{"compound": "hydroxylated α-Al2O3(0001) surface bearing 5.1 terminal and 5.1 bridging OH per nm²", "system": "reaction O-H* + SiH3(NiPr2) → O-SiH3* + HNiPr2 (first ligand exchange), surface cell area 1.37 nm²", "method": "ωB97M-V//r2SCAN+rVV10", "remark": "r2SCAN+rVV10 missed its lab check on barriers", "activation barrier relative to the adsorbed state [eV]": 0.89, "energy of the transition state above the separated reactants [eV]": 0.13, "reverse reaction barrier relative to the adsorbed product state [eV]": 1.49, "overall energy barrier including desorption (largest rise from any state to a later one) [eV]": 0.89}
{"compound": "amorphous La2Hf2O7", "system": "reaction La-O + HF → La-F + H-O of one molecule with one La-O bond, at one 2.28 Å bond picked for a low product, with the attacked La bonded to 7 O, and the leaving O to 3 La at angles of 91° and 147° to the bond", "method": "r2SCAN+rVV10", "remark": "this method missed its lab check on reaction energies; a learned potential made the glass; other bonds change too; the search is unsure in glasses with a metal; the molecule falls apart with no barrier", "ΔrG at 25 °C and gas partial pressures of 1 bar each [eV]": -1.77, "ΔrG at 400 °C and gas partial pressures of 1 bar each [eV]": -1.20, "ΔrG at 900 °C and gas partial pressures of 1 bar each [eV]": -0.47}
{"compound": "a 4-atom In cluster on bare β-Mo2N(001)", "system": "unreacted with the surface", "method": "r2SCAN+rVV10", "remark": "this method missed its lab check; the slab's magnetism may be an artefact", "energy change on going from the flat-lying to the heaped or upright form [eV]": 0.72}
{"compound": "Al3Ir", "space_group": "P63/mmc", "system": "free-standing 0.21 nm thick (11-20) film, 1 atomic layer, 300 K, current along [1-100]", "method": "PBEsol + non-self-consistent spin-orbit coupling on rescaled r2SCAN geometries", "remark": "not checked against measurements; partly reconstructed from the ideal cut", "ballistic conductance per width G/W at -0.2 eV relative to the Fermi level [G₀/nm]": 1.65, "ballistic conductance per width G/W at -0.1 eV relative to the Fermi level [G₀/nm]": 2.65, "ballistic conductance per width G/W at +0.1 eV relative to the Fermi level [G₀/nm]": 2.00, "ballistic conductance per width G/W at +0.2 eV relative to the Fermi level [G₀/nm]": 1.83}
{"compound": "polar orthorhombic Hf0.5Zr0.5O2 (space group 29) with cation-site Ho at 12.5% and compensating O vacancies on 3.12% of the O sublattice", "system": "σ = 0, single SQS configuration, Hf14Zr14Ho4O62", "method": "r2SCAN+rVV10", "average transverse effective charge Z*T of Ho [e]": 3.94, "average transverse effective charge Z*T of Hf [e]": 5.17, "average transverse effective charge Z*T of Zr [e]": 5.28, "average transverse effective charge Z*T of O [e]": -2.61}
{"compound": "intermediate complex in the ligand exchange MoI4 + BCl3 → MoClI3 + BCl2I in the gas phase", "system": "triplet spin state, new bonds formed and old bonds not yet broken", "method": "PW6B95-D3(BJ)//ωB97X-D3(BJ)", "remark": "not checked against measurements", "enthalpy minus the summed enthalpies of the isolated reactants, all at 298 K [kJ mol⁻¹]": 16.1}
{"compound": "elementary step CH3NH* + * → CH3* + NH* on Al-terminated Ni2Al3(10-11)", "method": "optB88-vdW//rev-vdW-DF2", "remark": "the same calculation in rev-vdW-DF2 missed its lab check", "energy barrier for the surface reaction from the adsorbed initial state [eV]": 2.16}
{"compound": "W(CO)6 on 1 ML Cl-capped Si(111) (one Cl atop each top Si)", "system": "intact molecule, surface coverage 0.87 nm^-2", "method": "HSE06-D3//r2SCAN+rVV10", "remark": "not checked against measurements", "E_slab+ads − E_slab − E_ads,free [eV]": -0.39}
{"compound": "C-type Dy2O3", "system": "Cl interstitial defect", "method": "G₀W₀@r2SCAN + r2SCAN relaxation energies", "remark": "a lower state may be missing; the guest may have taken a host atom's site; a charge may not be stable; the host's gap may be too narrow; not converged with the cell's size; not checked against measurements; 4f levels left out", "(1+/0) defect level above the top of the valence band [eV]": 1.68}
{"compound": "rearranged form of amorphous InGaZnO4 with OH", "system": "recoil ejection of Zn from the surface, kick along the outward normal to the Zn atom, which has 4 Zn-O bonds to the surface and lies 1.66 Å below the highest atom, 1.16 nm² cell at 0 K, one trajectory after a recoil of 14.99 eV, the departing fragment being the kicked atoms with any ligands that hung on them, less any that have broken away", "method": "r2SCAN molecular dynamics", "remark": "a learned potential made the glass", "rise of the departing fragment at 8.13 fs [Å]": 0.54, "rise of the departing fragment at 16.71 fs [Å]": 1.07, "rise of the departing fragment at 24.19 fs [Å]": 1.51, "rise of the departing fragment at 33.19 fs [Å]": 2.00, "rise of the departing fragment at 43.69 fs [Å]": 2.51, "rise of the departing fragment at 55.69 fs [Å]": 3.01}
{"compound": "gaseous Rh(CO)2", "system": "name: dicarbonylrhodium", "method": "G0W0@ωB97X-D3(BJ)//ωB97X-D3(BJ)", "remark": "not checked against measurements", "vertical ionization energy from occupied level 7 (counted from the HOMO, degenerate levels as one) [eV]": 15.5, "vertical ionization energy from occupied level 8 (counted from the HOMO, degenerate levels as one) [eV]": 15.7, "vertical ionization energy from occupied level 9 (counted from the HOMO, degenerate levels as one) [eV]": 15.8, "vertical ionization energy from occupied level 10 (counted from the HOMO, degenerate levels as one) [eV]": 16.1, "vertical ionization energy from occupied level 11 (counted from the HOMO, degenerate levels as one) [eV]": 18.9, "vertical ionization energy from occupied level 12 (counted from the HOMO, degenerate levels as one) [eV]": 34.7}
{"compound": "gas-phase TS for protolytic formation of Mo(OH)4Cl from Mo(OH)3Cl2 and H2O with release of HCl", "system": "on the doublet surface", "method": "ωB97X-D3(BJ)", "interatomic distance R(Mo-Cl) of the cleaving bond [Å]": 3.01, "MBO(Mo–Cl) for the breaking bond": 0.32, "interatomic distance R(H-O) of the cleaving bond [Å]": 1.39, "MBO(H–O) for the breaking bond": 0.25, "Mo-O distance (forming bond) [Å]": 1.99, "BO_Mayer(Mo–O) of the forming bond": 0.76}
{"compound": "the aqueous cleavage of the W-O bond of WO2(OH)-OWO2OH (a cluster model of WO3) by H2SO4", "system": "3 further explicit waters, etchant at 1 mol/L, its parts already together, a path on which the metal first binds the new group", "method": "r2SCAN-D4/SMD//B3LYP-D4", "remark": "this method missed its lab check; the change with temperature is unreliable; the metal has fewer neighbors than in many solids, so may react far more easily than its film; the metal may hold too few waters; ωB97M-V's barriers on metals are below measured ones; forms with a further bridge, which can be much lower, were left out", "log10 of the reaction rate per bond in 1/s from the Eyring equation at 80 °C with the preassociated etchant complex at 1 M": 7.2, "log10 of the reaction rate per bond in 1/s from the Eyring equation at 160 °C with the preassociated etchant complex at 1 M": 8.3}
{"compound": "GeTe", "space_group": "R3m", "system": "polar rhombohedral structure, in uniaxial strain normal to (10-10), lateral lattice held", "method": "HSE06 on r2SCAN geometries", "remark": "not checked against measurements; a rough estimate, from a coarse k-mesh; the functionals may not fail in the same way", "uniaxial-strain theoretical strength σth (estimated at the strain of the r²SCAN stress peak) [GPa]": 2.62}
{"compound": "t-HfO2", "system": "substitutional Sn on the Hf site", "method": "HSE06", "nearest-neighbour Sn–O distance, charge state 0 [Å]": 1.99, "distance of the Sn atom from the lattice site, charge 0 [Å]": 0.03, "nearest-neighbour Sn–O distance, charge state -2 [Å]": 2.36, "distance of the Sn atom from the lattice site, charge -2 [Å]": 0.01}
{"compound": "reaction step RuCl4* + Al(N(CH3)2)2* → RuCl3* + Al(N(CH3)2)2Cl* on RuAl(110) with both Al and Ru in the terminating layer", "method": "rev-vdW-DF2", "remark": "this method missed its lab check", "ΔE‡ from the separately adsorbed reactants [eV]": 0.40}